DFT results

iPrOH adsorbed on Si(110), with one H on each top Si atom (coverage 0.80 per nm², intact) was studied in r2SCAN+rVV10, where its smallest interatomic distance between non-bonded adsorbate O and surface Si atoms equals 3.29 angstrom.